We ran r2SCAN+rVV10 on YAl3S6 (Pbca) and found that its magnetic moment is 0.00 μB per atom.
When AgMn₂InTe₄ (I-42m, #121) is calculated with HSE06, the computed least direct gap is 2.13 eV and the computed band gap with spin-orbit coupling is 1.95 eV.
We ran r2SCAN+U on Ba₃Ni₂SeO₉ (P3m1, #156) and found that its bulk modulus is 104 GPa.
When La3Ru7 (P-1) is calculated with r2SCAN (remark: the magnetic order is undecided), the magnetic moment is 0.00 μB per atom.
We ran r2SCAN on CuIr2O5 (Pc) and found that its density is 10.49 g/cm³, its energy above competing phases is 35 meV/atom, its cohesive energy is 4.91 eV/atom and its states at Fermi level is 0.38 per eV per atom.
When Zr₃O (R-3c, #167) is calculated with r2SCAN, the bulk modulus is 139 GPa.
When K₃PtI (P-6m2, #187) is calculated with r2SCAN+rVV10, the volume is 36.2 Å³ per atom.
When a Zr₉C₈Sb₂(0001) slab (R-3m, #166) is calculated with r2SCAN, the surface energy is 0.05 J/m².
When Ca₃P₂ (R-3c, #167) is calculated with HSE06, the computed band gap is 2.19 eV.
We ran r2SCAN on Sr2AlS3 (P-1) and found that its magnetic moment is 0.00 μB per atom.
We ran r2SCAN on La₂YGaO₆ (P2₁/c, #14) and found that its magnetic moment is 0.00 μB per atom.
We ran r2SCAN on Ta₂WC₂ (P4/nmm, #129) and found that its shear modulus is 197.7 GPa and its Young's modulus is 493 GPa.
We ran r2SCAN+rVV10 on WAl₂As₄ (I-4, #82) and found that its density is 5.32 g/cm³, its energy above competing phases is 477 meV/atom, its cohesive energy is 3.93 eV/atom and its states at Fermi level is 0.14 per eV per atom.
When LuAg3Br6 (R-3m) is calculated with r2SCAN+rVV10, the magnetic moment is 0.00 μB per atom.
When V3Tc3MnRu (P4mm) is calculated with r2SCAN+rVV10, the largest atomic moment is 3.46 μB, the magnetisation is 0.36 T, the size of the spin polarisation at Fermi level is 62 % and the lead of parallel spins over the best other order is 27 meV per magnetic atom.
When TaCoSi₂ (Pnma, #62) is calculated with r2SCAN, the largest atomic moment is 0.55 μB, the magnetisation is 0.10 T, the size of the spin polarisation at Fermi level is 17 % and the lead of parallel spins over the best other order is 5 meV per magnetic atom.
When Ba₄CaGe (Cm, #8) is calculated with r2SCAN (remark: the magnetic order is undecided), the magnetic moment is 0.08 μB per atom.
When MgBeH4 (Pnma) is calculated with HSE06, the computed band gap is 4.97 eV.
When Co3Be (P4/mmm) is calculated with r2SCAN, the computed band gap is 0.00 eV.
When SrHf₂O₅ (Cmmm, #65) is calculated with r2SCAN, the formation energy is -3.60 eV per atom.
When Cu4Bi2O (P-1) is calculated with r2SCAN+rVV10, the volume is 17.6 Å³ per atom.
We ran r2SCAN on Ni₂Au (P2/c, #13) and found that its formation energy is 0.04 eV per atom.
When HfTi7 (Fm-3m) (double counting: fixed, bands: pbesol, kelvin: 600) is calculated with PBEsol+DMFT at 600 K with a fixed double counting, paramagnetic, the paramagnet's gap by DMFT is 0.0 eV, the mass enhancement by DMFT is 1.22, the electronic heat capacity coefficient γ by DMFT, per formula unit is 40.7 mJ/(mol K²), the paramagnet's largest lasting local moment along one axis by DMFT is 0.26 μB and the largest instantaneous local moment along one axis by DMFT is 1.69 μB.
When Be₃Sb₂P₄ (P2₁, #4) is calculated with r2SCAN+rVV10, the magnetic moment is 0.00 μB per atom.
We ran r2SCAN+rVV10 on a La₃Th₉Sb₁₃Te₃(12-32) slab (R3, #146) and found that its surface energy is 1.06 J/m².
We ran r2SCAN on PBr₅ (F-43m, #216) and found that its bulk modulus is 7 GPa.
When Fe₆Ge₂B (P-62m, #189) is calculated with r2SCAN, the magnetic moment is 1.52 μB per atom.
When MoFeSi (P-62m) is calculated with r2SCAN, the density is 7.66 g/cm³, the cohesive energy is 5.28 eV/atom and the states at Fermi level is 0.309 per eV per atom.
When Ni3Ga2Ge (Immm) is calculated with r2SCAN, the density is 7.77 g/cm³, the energy above competing phases is -13 meV/atom, the cohesive energy is 4.29 eV/atom and the states at Fermi level is 0.48 per eV per atom.
We ran PBEsol+DMFT at 600 K with a fixed double counting, paramagnetic on ThFeC (P4₂/mmc, #131) (double counting: fixed, bands: pbesol, kelvin: 600) and found that its paramagnet's gap by DMFT is 0.0 eV, its mass enhancement by DMFT is 2.40, its electronic heat capacity coefficient γ by DMFT, per formula unit is 18.5 mJ/(mol K²), its paramagnet's largest lasting local moment along one axis by DMFT is 1.01 μB and its largest instantaneous local moment along one axis by DMFT is 2.01 μB.
When TiMo₃B₈ (P6/mmm, #191) is calculated with r2SCAN, the volume is 8.7 Å³ per atom.
We ran r2SCAN on Sr₅GeP₂ (I-4, #82) (treated as non-magnetic) and found that its density is 3.53 g/cm³, its cohesive energy is 3.41 eV/atom and its states at Fermi level is 0.078 per eV per atom.